{"compound": "Ni2AlP", "space_group": "P21/c", "system": "(001) surface, 7.8 Å film", "method": "DFT (r2SCAN)", "work function [eV]": 4.69}
{"compound": "triclinic Fe5Mn2(100) surface", "space_group": "P-1, #2", "system": "thickness t = 8.7 Å", "method": "hybrid DFT (HSE06)", "work function [eV]": 4.02}
{"compound": "monoclinic Au7Pd2Ca3(100) surface", "space_group": "C2/m, #12", "system": "thickness t = 4.5 Å", "method": "MS0", "remark": "doubtful", "work function [eV]": 3.89}
{"compound": "HfVGa", "space_group": "P4/nmm", "system": "(100) surface, 5.5 Å film", "method": "DFT (LDA)", "work function [eV]": 4.13}